crystal, space group, case, functional, remark, result
CuAl2, I4/mcm, "antisite disorder, long-range order parameter 0.51, where 1 is ordered and 0 random", DFT-PBEsol, "the lattice partly rebuilt itself on relaxing; a cell changed shape, which a film might not allow", density of states at the Fermi level 0.32 states/(eV atom); energy above the perfect crystal 0.112 eV/atom
Cu, Fm-3m, "free-standing 0.62 nm thick (111) film, 3 atomic layers, with 9 H atoms/nm² adsorbed in an ordered layer on the top face", PBEsol on rescaled r2SCAN geometries, -, density of states at the Fermi level (per atom of the conductor) 0.251 states/(eV atom)
FeSi2 in the amorphous state, -, "melt-quenched, begun with parallel moments", DFT-PBEsol, a learned potential made the glass, density of states at the Fermi level 0.32 states/(eV atom); energy above the P4/mmm crystal 0.210 eV/atom
CoSi, P213, "randomly placed B atoms on Si sites, 3.1 per 100 lattice sites, or 6% of the Si sites", r2SCAN on PBEsol geometries, -, density of states at the Fermi level 0.45 states/(eV atom)
elemental silver, Fm-3m, "freestanding 0.62 nm (100) film, 3 monolayers", DFT-r2SCAN, -, density of states at the Fermi level 0.303 states/(eV atom)
ruthenium monoaluminide, Pm-3m, "Al randomly substituted for Ru, 6.1 defects per 100 lattice sites, i.e. 12% of the Ru sublattice", LDA on PBEsol geometries, -, density of states at the Fermi level 0.55 states/(eV atom)
CoAl, Pm-3m, "free-standing 0.73 nm thick (111) film, 9 atomic layers, both faces Al-terminated", DFT-PBEsol, -, density of states at the Fermi level 0.469 states/(eV atom)
Ta, Im-3m, "free-standing 1.06 nm diameter [100] nanowire, 16 atoms per repeat", PBEsol + non-self-consistent spin-orbit coupling on rescaled r2SCAN geometries, "run without spin, though it may be magnetic", density of states at the Fermi level 1.38 states/(eV atom)
ruthenium metal, P63/mmc, "O atoms randomly occupying interstitial sites, concentration of 3.1 per 100 host sites", LDA on PBEsol geometries, -, density of states at the Fermi level 0.81 states/(eV atom)
cobalt disilicide, Fm-3m, "freestanding 0.75 nm (110) film, 4 monolayers", DFT-r2SCAN, -, density of states at the Fermi level 0.539 states/(eV atom)
IrAl, Pm-3m, "isolated [110] nanowire with a diameter of 1.53 nm, made, wire stoichiometry Al29Ir29, 58 atoms in the 1D unit cell", RPBE on rescaled r2SCAN geometries, "functionals differ widely on its moments; its moments gain little, and may vanish with more k-points", density of states at the Fermi level 0.605 states/(eV atom)
wolfram, Im-3m, "freestanding 0.67 nm (110) film, 3 atomic planes, ordered array of 7 F adatoms per nm² on the upper surface", PBEsol + non-self-consistent spin-orbit coupling on rescaled r2SCAN geometries, -, density of states at the Fermi level (per atom of the conductor) 0.710 states/(eV atom)
nickel disilicide, Fm-3m, "P randomly substituted for Si, 12.1 defects per 100 lattice sites, i.e. 18% of the Si sublattice", DFT-PBEsol, -, density of states at the Fermi level 0.33 states/(eV atom)
Au, Fm-3m, "free-standing 0.73 nm diameter [110] nanowire, 7 atoms per repeat", PBEsol + non-self-consistent spin-orbit coupling on rescaled r2SCAN geometries, -, density of states at the Fermi level 0.372 states/(eV atom)
platinum, Fm-3m, "freestanding 0.68 nm (111) film, 3 monolayers", RPBE on rescaled PBEsol geometries, -, density of states at the Fermi level 2.60 states/(eV atom)
rhodium monosilicide, P213, "isolated [100] nanowire with a diameter of 0.84 nm, made, wire stoichiometry Rh10Si10, 20 atoms in the 1D unit cell", DFT-r2SCAN, -, density of states at the Fermi level 0.412 states/(eV atom)
tantalum heminitride, P-3m1, "randomly distributed N vacancies, 3.0 defects per 100 lattice sites, i.e. 9% of the N sublattice", r2SCAN on PBEsol geometries, -, density of states at the Fermi level 0.43 states/(eV atom)
PtAl, P213, "freestanding 1.71 nm (100) film, 14 atomic planes, top and bottom Al/Pt-terminated and truncated 0.92 Å above the next Al/Pt plane", DFT-r2SCAN, -, density of states at the Fermi level 0.155 states/(eV atom)
aluminium, Fm-3m, "freestanding 5.07 nm (111) film, 22 monolayers", RPBE on rescaled r2SCAN geometries, -, density of states at the Fermi level 0.415 states/(eV atom)
nickel monoaluminide, Pm-3m, "O atoms randomly occupying interstitial sites, concentration of 11.8 per 100 host sites", DFT-PBEsol, -, density of states at the Fermi level 0.37 states/(eV atom)
iridium, Fm-3m, "freestanding 0.22 nm (111) film, 1 monolayer", DFT-r2SCAN, "the relaxation wasn't fully converged; magnetic here, unlike the bulk, perhaps spuriously", density of states at the Fermi level 1.49 states/(eV atom)
Rh, Fm-3m, "randomly placed P atoms on Rh sites, 12.0 per 100 lattice sites", LDA on PBEsol geometries, many defects may have changed form on relaxing, density of states at the Fermi level 1.2 states/(eV atom)
niobium monoarsenide, I41md, "freestanding 0.59 nm (001) film, 4 atomic layers thick, inequivalent surfaces, Nb-terminated top covered by an ordered fluorine overlayer at 8.3 atoms nm⁻²", DFT-r2SCAN, "magnetic here, unlike the bulk, perhaps spuriously; functionals differ widely on its moments", density of states at the Fermi level (per atom of the conductor) 0.327 states/(eV atom)
titanium disilicide, Fddd, "freestanding 0.21 nm (001) film, 1 monolayer, setting with a shortest and c longest", PBEsol on rescaled r2SCAN geometries, -, density of states at the Fermi level 1.29 states/(eV atom)
nickel monosilicide, Pnma, "freestanding 1.17 nm (010) film, 7 monolayers", DFT-r2SCAN, -, density of states at the Fermi level 0.314 states/(eV atom)
tantalum monoarsenide, I41md, "freestanding 0.59 nm (001) film, asymmetric slab of 4 atomic layers, Ta-terminated top surface", RPBE on rescaled r2SCAN geometries, -, density of states at the Fermi level 0.694 states/(eV atom)
molybdenum monophosphide, P-6m2, "freestanding 0.56 nm (10-10) film, asymmetric slab of 4 atomic layers, P-terminated top surface", PBEsol on rescaled r2SCAN geometries, -, density of states at the Fermi level 0.564 states/(eV atom)
tantalum disilicide, P6222, "O atoms randomly occupying interstitial sites, concentration of 12.2 per 100 host sites", LDA on PBEsol geometries, the interstitials may not be on their most stable site, density of states at the Fermi level 0.31 states/(eV atom)
titanium, P63/mmc, "B atoms randomly occupying interstitial sites, concentration of 12.0 per 100 host sites", DFT-PBEsol, "the lattice partly rebuilt itself on relaxing; a cell changed shape, which a film might not allow", density of states at the Fermi level 1.2 states/(eV atom)
titanium monosilicide, Pnma, "isolated [100] nanowire with a diameter of 0.59 nm, made, wire stoichiometry Ti6Si6, 12 atoms in the 1D unit cell", RPBE on rescaled r2SCAN geometries, partly reconstructed from the ideal cut, "density of states at the Fermi level (broadened, with the Fermi level inside its gap) 0.120 states/(eV atom)"
niobium monophosphide, I41md, "isolated [100] nanowire with a diameter of 0.78 nm, made, wire stoichiometry Nb5P5, 10 atoms in the 1D unit cell", PBEsol on rescaled r2SCAN geometries, -, density of states at the Fermi level 0.441 states/(eV atom)